Simulation summary

## (100)-oriented ordered Mg0.5Zn0.5O surface (Pmma, orthorhombic), 19.1-Å-thick slab
HSE12 results
remark: doubtful: it includes the strain energy of another functional's geometry
surface formation energy: 0.87 J m-2